DFT results

ωB97X-D3(BJ) gives gaseous AlF2⁺ (singlet, cation of: aluminium difluoride) a Hirshfeld charge on the Al atom of 1.38 e and a Hirshfeld charge on each F atom of -0.19 e.